According to PBEsol on HSE06 geometries, Ca on Zr's site next to a vacancy of O in monoclinic ZrO2 [P21/c] (charge +1, spin 1/2, on the O site with 3 Zr at a mean 2.09 Å, about C1 symmetry) (remark: this charge is never the stable one) has a sum of Ca atomic spin populations of 0.00 electrons, a sum of O atomic spin populations of 1.03 electrons and a sum of Zr atomic spin populations of -0.03 electrons.